According to ωB97M-V//ωB97X-D3(BJ), gaseous SeMe(NCO) (name: (isocyanato)(methyl)selenium) has a Se 4p share of the extra electron's orbital in the relaxed anion of 82 %, a N 2p share of the extra electron's orbital in the relaxed anion of 7 % and a root-mean-square radius of the extra electron's orbital in the relaxed anion of 1.8 Å.
According to ωB97M-V//ωB97X-D3(BJ), gaseous Se(SiH3)Cl (name: chloro(silyl)selenium) has a Se 4p share of the extra electron's orbital in the relaxed anion of 63 %, a Cl 3p share of the extra electron's orbital in the relaxed anion of 32 % and a root-mean-square radius of the extra electron's orbital in the relaxed anion of 2.0 Å.
At the ωB97M-V//ωB97X-D3(BJ) level, gaseous Se(SH) (name: (sulfanyl)selenium) shows a Se 4p share of the extra electron's orbital in the relaxed anion of 80 %, a S 3p share of the extra electron's orbital in the relaxed anion of 18 % and a root-mean-square radius of the extra electron's orbital in the relaxed anion of 1.8 Å.
According to ωB97M-V//ωB97X-D3(BJ), gaseous SeS (name: selenium monosulfide) has a Se 4p share of the extra electron's orbital in the relaxed anion of 53 %, a S 3p share of the extra electron's orbital in the relaxed anion of 45 % and a root-mean-square radius of the extra electron's orbital in the relaxed anion of 1.9 Å.
According to ωB97M-V//ωB97X-D3(BJ), gaseous SeCl2 (name: selenium dichloride) has a Se 4p share of the extra electron's orbital in the relaxed anion of 80 %, a Cl 3p share of the extra electron's orbital in the relaxed anion of 20 % and a root-mean-square radius of the extra electron's orbital in the relaxed anion of 1.7 Å.
According to ωB97M-V//ωB97X-D3(BJ), gaseous SeH(SMe) (name: hydrido(methanethiolato)selenium) has a Se 4p share of the extra electron's orbital in the relaxed anion of 48 %, a S 3p share of the extra electron's orbital in the relaxed anion of 46 % and a root-mean-square radius of the extra electron's orbital in the relaxed anion of 2.2 Å.
At the ωB97M-V//ωB97X-D3(BJ) level, gaseous Se(NCO)2 (name: bis(isocyanato)selenium) shows a Se 4p share of the extra electron's orbital in the relaxed anion of 79 %, a N 2p share of the extra electron's orbital in the relaxed anion of 9 %, a O 2p share of the extra electron's orbital in the relaxed anion of 7 %, a C 2p share of the extra electron's orbital in the relaxed anion of 4 % and a root-mean-square radius of the extra electron's orbital in the relaxed anion of 1.9 Å.
According to ωB97M-V//ωB97X-D3(BJ), gaseous Se(NMe2)2 (name: bis(dimethylamido)selenium) (remark: the ion is at best metastable) has a Se 4p share of the extra electron's orbital in the relaxed anion of 42 %, a N 2p share of the extra electron's orbital in the relaxed anion of 40 %, a H 1s share of the extra electron's orbital in the relaxed anion of 7 %, a share of the extra electron's orbital in the relaxed anion that lies outside the free atoms' occupied shells of 4 % and a root-mean-square radius of the extra electron's orbital in the relaxed anion of 2.1 Å.